Calculated properties

PBEsol predicts that Pb2Zn3S2Se3 (space group R3m) has an enthalpy of formation of -0.5 eV per atom. TM predicts that Ba2PdGa (space group R3m) (remark: doubtful: it includes the strain energy of another functional's geometry) has an enthalpy of formation of -0.4 eV per atom. PBEsol predicts that AuZn intermetallic (space group Pmma, #51) (using the AuAg cell parameters) has an avg. NN distance rNN of 2.813 Å and an average nearest-neighbor distance at the 12-coordinate Zn site of 2.881 Å. PBEsol predicts that GaCuOS (space group R-3m, #166) has an atomic volume of 13 Å3/atom. r²SCAN+rVV10 predicts that InGa3PSb3 (space group P3m1, #156) (uniaxial strain ε = -2% along [1-100]) has an atomic volume of 28 Å3/atom. r²SCAN+D3(BJ)-ATM gives Ta2HfW3 intermetallic (space group Cmmm, #65) an atomic volume of 17 Å3/atom. r²SCAN predicts that rubidium calcium cadmium telluride (Rb2CaCd2Te4) (space group C2/m, #12) has a static εr of 11. r²SCAN predicts that Co7Au (space group Fm-3m) has a wavenumber of the lowest-lying optical phonon at the Brillouin zone centre (negative if imaginary) of 91.36 cm⁻¹. r²SCAN gives BeAl2Te3Se (space group P1, #1) (uniaxial strain ε = -1.5% along [100]) a wavenumber of the lowest-lying optical phonon at the Brillouin zone centre (negative if imaginary) of 78.06 cm⁻¹, a direction-averaged optical dielectric constant of 6.796 and a zero-frequency electronic refractive index (directional average) of 2.607. LAK predicts that Rb2MgI4 (space group I4/mmm) has an atomic volume of 44 Å3/atom. GAM predicts that Cu2GeSe2Te (space group Imm2, #44) has an atomic volume of 26 Å3/atom. PBEsol gives Cd3HgS2Te2 (space group R3m) a C44 of 12.53 GPa, a Poisson's ratio (Voigt–Reuss–Hill average) of 0.362, a longitudinal sound velocity vl (polycrystalline) of 3.345 km/s, an aggregate shear-wave velocity VS of 1.557 km/s and a Debye temperature from elastic wave velocities of 169.2 K. PBEsol gives titanium copper antimonide (TiCu2Sb) (space group P4/mmm, #123) an atomic volume of 15 Å3/atom. SevenNet-l3i5 (machine-learned potential) predicts that CaGa2Sb2O7 (space group R32, #155) has an enthalpy of formation of -1.8 eV per atom. r²SCAN predicts that barium nickel palladium oxide (Ba2NiPdO6) (space group P-3m1, #164) has a ρ of 6.318 g cm⁻³, an avg. NN distance rNN of 2.085 Å, a lattice parameter a of 5.678 Å, a unit-cell edge length c of 5.043 Å, an avg. distance from Ni to its 6 NNs of 1.879 Å and an avg. distance from Pd to its 6 NNs of 2.003 Å. PBEsol predicts that CaMgTl2BrCl5 (space group P1, #1) has a ρ of 4.555 g cm⁻³, an avg. NN distance rNN of 2.667 Å, a lattice parameter a of 7.027 Å, a lattice parameter b of 7.032 Å, a unit-cell edge length c of 7.305 Å and an avg. distance from Cl to its 2 NNs of 2.580 Å. QSGW predicts that Li2PbGeSe2S2 (space group Fmm2) has a theoretical electronic band gap of 3.3 eV. PET-OMAD-S (machine-learned potential) gives tantalum zirconium carbide (Ta4Zr2C3) (space group P3m1, #156) (remark: without LO-TO splitting) a highest optical phonon frequency at Γ of 646 cm⁻¹. PET-OMat-S (machine-learned potential) predicts that Ca2La4CoNi3 (space group Cm) (+2% biaxial strain in the (001) plane, other dimensions held) has a wavenumber of the lowest-lying optical phonon at the Brillouin zone centre (negative if imaginary) of 49.75 cm⁻¹. r²SCAN predicts that SrSb2Sc2O7 (space group R32) has a wavenumber of the lowest-lying optical phonon at the Brillouin zone centre (negative if imaginary) of 39.05 cm⁻¹, a direction-averaged optical dielectric constant of 3.423 and a zero-frequency electronic refractive index (directional average) of 1.850. r²SCAN predicts that RbTlCuAuI4 (space group C2, #5) (uniaxial strain ε = +1% along [100]) has an atomic volume of 40 Å3/atom. BEEF-vdW gives TiWCu intermetallic (space group P4/nmm, #129) an enthalpy of formation of -0.1 eV per atom. HSE06 gives strontium tin nitride (SrSnN2) (space group I-42d, #122) a wavenumber of the lowest-lying optical phonon at the Brillouin zone centre (negative if imaginary) of 110.1 cm⁻¹. HISS gives magnesium calcium oxide (MgCa3O4) (space group P-43m, #215) (using the MgCd3O4 cell parameters) a wavenumber of the lowest-lying optical phonon at the Brillouin zone centre (negative if imaginary) of 151.0 cm⁻¹.